First-principles data

ωB97M-V/SMD//B3LYP-D4 run on first transition state in the aqueous oxidation of the Si-H bond of Si-H on the dimer of a nine-atom cage cut from Si(100) and capped with H (a cluster model of silicon) by HO2⁻, 3 further explicit waters, etchant at 1 mol/L, multistep oxidation; at this point: Si-O forms finished: Wiberg index of the scissile Si–H bond to the leaving group = 0.93, IAO charge on the central Si atom = 0.21 e, IAO-derived partial atomic charge on the H being displaced = -0.10 e, forming-bond Si–O Wiberg index = 0.15
r2SCAN-D4/SMD//B3LYP-D4 run on reaction of VO(OH)₂–OVO(OH)₂ (model compound for V₂O₅) with HF and the H₃O⁺ ion that cleaves the V–O linkage in water, 3 further explicit waters, etchant at 1 mol/L, its parts already together, a path on which the metal first binds the new group (remark: this method missed its lab check; includes the metal's uptake of water; the metal may hold too few waters; forms with a further bridge, which can be much lower, were left out) finished: ΔG of the reactant complex vs. separated reactants (25 °C) = 21.3 kJ mol⁻¹, ΔG at 25 °C from the separated reactants to the first transition state (V–F bond formation with hydrogen transfer) = 36.5 kJ mol⁻¹, relative free energy ΔG of IM1 at 25 °C (bond still intact, new ligand other than water at the metal centre, separated reactants taken as zero) = 0.1 kJ mol⁻¹, free energy of the hydrogen-transfer transition state TS2 with respect to the isolated reactants at 25 °C = 27.4 kJ mol⁻¹, G(INT2) − G(separated reactants) at 25 °C (bond intact, new non-aqua ligand on the metal) = 32.7 kJ mol⁻¹, ΔG(separated reactants → V-O cleavage TS3) at 25 °C = 50.3 kJ mol⁻¹
ωB97M-V//r2SCAN+rVV10 run on LaF₃ surface with (0001) orientation, reaction La(CH3)2* + F* + Al(CH3)3(g) → La(CH3)3* + AlF(CH3)2(g) at a top La atom (originally bonded to 9 F), 1.33 nm² cell (remark: not checked against measurements) finished: reaction energy of the ligand uptake step = 1.32 eV
ωB97M-V/SMD//B3LYP-D4 run on cleavage of the Si–O bond by aqueous F⁻ in the Si(OH)₃-OSiH₃ cluster model of SiO₂, no further explicit waters, etchant at 1 mol/L, associative path (remark: this method missed its lab check; with so few waters the separated reactants lie too high, so the etchant seems too reactive) finished: ΔG of the reactant complex vs. separated reactants (25 °C) = -40.4 kJ mol⁻¹, Gibbs energy of activation Δ‡G for TS1 measured from the isolated reactants (formation of the Si-F bond, 25 °C) = -25.5 kJ mol⁻¹, G_rel of the intermediate (adduct, 25 °C, separated reactants as reference) = -54.3 kJ mol⁻¹, G_rel(TS2) at 25 °C (Si–O bond rupture, isolated reactants = 0) = -10.6 kJ mol⁻¹, Gibbs free energy change from the separated reactants to the product complex at 25 °C = -34.6 kJ mol⁻¹
r2SCAN + transition-state theory run on interstitially incorporated H₂ molecule in amorphous-phase InGaZnO₄, mean over sites beside voids (remark: a learned potential made the glass; not checked against measurements) finished: log10 of the lowest-barrier reaction rate (per second) from H₂ to metal-bound H and hydroxyl at 100 °C in charge state 0 = 6.1, log10 of the lowest-barrier reaction rate (per second) from H₂ to metal-bound H and hydroxyl at 250 °C in charge state 0 = 7.8, log10 of the lowest-barrier reaction rate (per second) from H₂ to metal-bound H and hydroxyl at 400 °C in charge state 0 = 8.7
r2SCAN+rVV10 run on non-crystalline HfO₂ with 6.7 surface OH groups per square nanometer, reaction Si(nBu)(OH)3 → C4H11O3Si* + H* (by O-H scission; Si(nBu)(OH)3 = butyltrihydroxysilane), 1.19 nm² cell (remark: not checked against measurements; one patch of a glass that a learned potential made; other bonds change too; the product is barely a minimum) finished: reaction energy with the products still adsorbed, referenced to the separated reactants = -1.72 eV
ωB97M-V without VV10//ωB97X-D3(BJ) run on gaseous RhH(CO)2, name: dicarbonylhydridorhodium finished: molecular dipole moment = 1.60 D
ωB97M-V//r2SCAN+rVV10 run on non-crystalline SiO₂ with 4.1 surface OH groups per square nanometer, trimethylaluminium adsorbed on a full inhibitor layer of bis(dimethylamino)dimethylsilane (bound by SiMe2(NMe2)2 + H* → SiC4H12N* + C2H7N; 2.1 per nm²), less one molecule per cell,, 1.45 nm² cell (remark: not checked against measurements; one patch of a glass that a learned potential made; the reference layer relaxed to a lower form; the slab has a lower form) finished: energy of molecular adsorption, with negative values meaning bound = -1.17 eV
transition-state theory on r2SCAN+rVV10 run on hydroxylated α-Al2O3(0001), with 15.3 bridging OH per nm², reaction O-H* + AlMe2(OiPr) → O-AlMe2* + iPrOH (first ligand exchange), 1.37 nm² cell (remark: this method missed its lab check on barriers; the products lie above the transition state) finished: lg(k/s⁻¹) for passage over the barrier from the adsorbed state at 100 °C = 5.9, lg(k/s⁻¹) for passage over the barrier from the adsorbed state at 200 °C = 7.3, lg(k/s⁻¹) for passage over the barrier from the adsorbed state at 300 °C = 8.3, lg(k/s⁻¹) for passage over the barrier from the adsorbed state at 400 °C = 8.9
r2SCAN+rVV10//rev-vdW-DF2 run on CH₃CH(ads) on Si-terminated TiSi₂(111), C54 phase (remark: the same calculation in rev-vdW-DF2 missed its lab check) finished: energy of formation from CH₄(g) and H₂(g) = 1.68 eV
harmonic transition-state theory on r2SCAN+rVV10//rev-vdW-DF2 run on the reaction Rh(Me-amd)(CO)2* → Rh(Me-amd)(CO)* + CO* on Si-terminated MnP-type RhSi(011) (axes b < a < c), Me-amd: N,N'-dimethylacetamidinate (remark: the same calculation in rev-vdW-DF2 missed its lab check on barriers; the saddle has no imaginary mode on a rigid slab) finished: log10(k1/s⁻¹), forward step, T = 200 °C = 3.6, log10(k1/s⁻¹), forward step, T = 300 °C = 5.2, log10(k1/s⁻¹), forward step, T = 400 °C = 6.4, log10 kb (s⁻¹ per site, unit coverages) at 300 °C = 4.0, log₁₀ of the surface reaction probability per collision from the gas phase at 300 °C = 0.0
transition-state theory on rev-vdW-DF2//r2SCAN+rVV10 (no better than guessing on published processes) run on uncovered Mo(110) compared with hydroxyl-covered monoclinic ZrO₂(1̄11), bridging OH density 4.5 nm⁻², initial uptake of tetrakis(dimethylamido)molybdenum with no inhibitor, precursor at 10 Pa (remark: this method missed its lab check on sticking probabilities; first steps on ideal surfaces, not a film's selectivity; this approach missed its lab check on selectivity; uptake on Mo(110) may be too high) finished: log10[uptake rate on Mo(110) / uptake rate on ZrO₂] at 150 °C = 4.8, log10[uptake rate on Mo(110) / uptake rate on ZrO₂] at 250 °C = 5.8, log10[uptake rate on Mo(110) / uptake rate on ZrO₂] at 350 °C = 6.4
DD-PBE0 on HSE06 geometries run on sinoite (Si₂N₂O), N-site C (CN), charge 0, spin 1/2, about C1 symmetry, nucleus: C with 3 Si at 1.80 to 1.81 Å, part of the defect and with the most spin finished: ¹³C Fermi contact term a = 60.1 MHz, axial component b of the carbon-13 hyperfine tensor (A∥ = a + 2b) = 67.4 MHz, net spin within the atom's Voronoi cell = 0.806 electrons
r2SCAN+rVV10 run on tetragonal HfO₂ (P42/nmc) in which yttrium takes 6.25% of the metal sites by successively filling neighboring metal planes normal to the polar phase's c axis and is compensated by vacancies at 1.56% of the oxygen positions, stress-free, Hf30Y2O63 cell (remark: the cell is held, and may deform if free) finished: Z*(Y), mean = 3.96 e, Z*(Hf), mean = 5.24 e, Z*(O), mean = -2.62 e
r2SCAN+rVV10 run on YCp3 adsorbed on bare Cu(111), coverage 1.14 per nm², intact (remark: this method missed its lab check) finished: adsorbate binding energy Eb (more negative = stronger binding) = -1.07 eV
r2SCAN+rVV10 run on amorphous Si3N4 with 4.3 NH2 and 4.3 NH per nm², carrying the product of Mo(CO)6 → Mo(CO)5* + CO, H2 adsorbed, 1.16 nm² cell (remark: one patch of a glass that a learned potential made; the slab has a lower form) finished: minimum H(molecule)–Si(surface) distance = 3.17 Å, net Bader charge of the adsorbed molecule = 0.00 e
LC-ωPBE-D3(BJ)/SMD//B3LYP-D4 with no outer waters and a literature proton hydration energy run on the aqueous equilibrium C7H7N2⁺ ⇌ C7H6N2 + H⁺, ligand, in any protonation state: benzimidazole (remark: the same calculation in ωB97M-V/SMD missed its lab check; the method's mean absolute error on like measurements is 3.8 log units) finished: acid ionization constant (pK_a) at 25 °C = 6.5
ωB97M-V/SMD//B3LYP-D4 with 12 explicit outer waters plus a DLPNO-CCSD(T) correction found without them run on displacement of 2 H₂O from [Zn(H₂O)₆]²⁺(aq) by C₂O₄²⁻(aq) to form [Zn(C₂O₄)(H₂O)₄](aq), ligand, in any protonation state: oxalate (remark: the same calculation in ωB97M-V/SMD missed its lab check; the method's mean absolute error on like measurements is 2.3 log units) finished: base-10 logarithm of the binding constant K at 25 °C = 7.8
DFT-LDA run on antipolar orthorhombic Pbca Hf₀.₅Zr₀.₅O₂ with a titanium cation fraction of 6.25%, stress-free, one quasi-random Hf15Zr15Ti2O64 cell (remark: not checked against measurements) finished: calculated band gap (counting any defect levels) = 3.07 eV
r2SCAN+rVV10 run on clean AlAs(110), band of the skeletal bend at C bonded to As and three C (mixed with the rock of CH3 bonded to C; the 3rd highest in wavenumber of 3 such; 2 modes per cell) at the reacting site after the step AsH2C(CH3)3(g) → AsHC(CH3)3* + H* (at two bonded surface atoms (bare Al and bare As)), 1.4 nm² cell (remark: the product may have lower forms) finished: ω_harm (lowest mode of the band) = 385 cm-1, highest harmonic normal-mode frequency within the band = 390 cm-1
r2SCAN ΔSCF run on GaN, pair made of N-site F and N-site P (FN–PN), charge +2, atom: F with 4 Ga at 2.17 to 2.24 Å, part of the defect (remark: such values missed their lab check, which had only other elements) finished: ΔEB(F 1s) relative to F_N (q = +2) = -0.11 eV, initial-state term of ΔEB(F 1s) (reference: F on the N site, defect charge +2) = -0.07 eV, final-state contribution to the F 1s core-level shift relative to F on the N site in charge state +2 = -0.04 eV
RPBE//r2SCAN+rVV10 run on bulk Ir [Fm-3m], etch reaction Ir(s) + 2 HCl(g) + 2 CO(g) → IrCl2(CO)2(g) + H2(g) (remark: only r2SCAN+rVV10 has a lab check's verdict; a structure isn't fully relaxed) finished: total reaction energy per atom removed = -0.55 eV
ωB97M-V//r2SCAN+rVV10 run on HfF4(100), ligand transfer F* + Hhfac → hfac* + HF, which hands hfac to a top Hf atom (originally bonded to 6 F), 1.52 nm² cell (remark: r2SCAN+rVV10 missed its lab check on barriers) finished: barrier height measured from the adsorbed state = 0.60 eV, energy of the TS referenced to the separated reactants = -0.95 eV, backward barrier from the adsorbed product state = 0.42 eV, overall energy barrier, desorption included (largest energy rise from any state to any later state) = 0.75 eV
r2SCAN-D4//ωB97X-D3(BJ) run on gas-phase dissociative electron attachment e⁻ + Ru(Me-amd)(CO) → Ru(CO)⁻ + Me-amd, Me-amd: N,N'-dimethylacetamidinato (remark: not checked against measurements) finished: 0 K thermochemical limit for the reaction = 2.16 eV
optB88-vdW//PBE0-D3(BJ) run on gas-phase reaction AlH(CH3)I → AlHI + CH3 (remark: not checked against measurements) finished: ΔH_rxn at 298 K = 317.9 kJ mol⁻¹
scalar-relativistic Hartree-Fock run on isolated neutral N–N diatomic system, lowest electronic state found, spin-unrestricted (remark: unlike r2SCAN's) finished: number of spin-up minus spin-down electrons with the atoms 0.2 Å apart = 2, number of spin-up minus spin-down electrons with the atoms 0.35 Å apart = 2, number of spin-up minus spin-down electrons with the atoms 0.4 Å apart = 2
LAK run on YAg₂ [I4/mmm], r2SCAN structure finished: Fermi velocity averaged over the Fermi surface = 6.92 ×10⁵ m/s
RPBE + transition-state theory with r2SCAN vibrations run on Al₃Ni [Pnma], complex of one Al atom on an Ni site and one Ni vacancy (remark: the same calculation in r2SCAN missed its lab check on diffusion in compounds; a lower path may exist) finished: log10(D_defect,a / cm² s⁻¹) at 300 °C = -22.8
harmonic transition-state theory on r2SCAN+rVV10//rev-vdW-DF2 run on reaction cyclo[C(CH3)CH2CH2CHCH]* → MeCpH* + H* on Rh(211), MeCpH: 1-methylcyclopentadiene (remark: the same calculation in rev-vdW-DF2 missed its lab check on barriers; the slab's lower magnetic state isn't used) finished: log10(k1/s⁻¹), forward step, T = 200 °C = 11.8, log10(k1/s⁻¹), forward step, T = 300 °C = 11.9, log10(k1/s⁻¹), forward step, T = 400 °C = 12.0, log10 kb (s⁻¹ per site, unit coverages) at 300 °C = 6.6
LAK + Boltzmann transport with a constant mean free path run on L10 PtZn [P4/mmm], r2SCAN structure (remark: the same calculation in r2SCAN missed its lab check) finished: ordinary Hall coefficient R0 at 295 K in a weak field parallel to a (negative for electron-like carriers) = -0.121 ×10⁻¹⁰ m³/C, ordinary weak-field Hall coefficient at 295 K with the field along the c axis (negative for electron-like carriers) = 3.66 ×10⁻¹⁰ m³/C, orientationally averaged weak-field ordinary Hall coefficient at 295 K = 1.14 ×10⁻¹⁰ m³/C
HSE run on Y₃Al₅O₁₂ garnet, Y-site Ge (GeY) (remark: the host's gap may be too narrow; this method missed its lab check) finished: (-/+) thermodynamic transition level above the valence band edge = 3.24 eV, (-/+) thermodynamic transition level below the conduction band edge = 3.05 eV
PBE0-D3(BJ)//ωB97X-D3(BJ) run on gaseous CHCl3, name: trichloromethane (remark: not checked against measurements) finished: adiabatic electron affinity (optimised anion fragmented but still loosely held together) = 1.07 eV, vertical detachment energy of the anion (weakly bound fragments) = 3.80 eV